Crystal	Case	Functional	Remark	Change in apparent activation energy relative to the clean surface, both measured from the gas phase [eV]
H2O* → OH* + H* on Rh(111) precovered with 3.0 CH2CHCH2/nm²	1.01 nm² cell	rev-vdW-DF2	this method missed its lab check on clean surfaces' barriers; it binds differently on the clean surface	-0.04
the reaction Ti(C6H6)2* → Ti(cyclo[CCHCHCHCHCH])(C6H6)* + H* on Si-terminated C54-TiSi2(111) precovered with 7.7 CH3 per nm²	1.82 nm² cell	RPBE//rev-vdW-DF2	the surface itself rearranges; the layer rearranges into a higher form than its reference, and a lower one may exist; the barrier may be too low, as DFT didn't follow the whole path; it binds differently on the clean surface	3.69
reaction Ni(acac)2* → Ni(CH3C(O)CHC(CH2)O)(acac)* + H* on Ni/Si-terminated NiSi(111) precovered with 2.6 N(CH3)2 per nm²	1.54 nm² cell, acac: acetylacetonate	RPBE//rev-vdW-DF2	a lower path, on which other bonds change too, may exist; only an estimate, as no saddle converged; it binds differently on the clean surface	3.25
reaction AlH3(N(CH3)3)* → AlH3* + N(CH3)3* on Mo(110) precovered with 5.3 Br per nm²	1.12 nm² cell	optB88-vdW//rev-vdW-DF2	the same calculation in rev-vdW-DF2 missed its lab check on clean surfaces' barriers; the layer rearranges into a higher form than its reference, and a lower one may exist; the clean surface was searched harder than the layer; only an estimate, as no saddle converged	1.03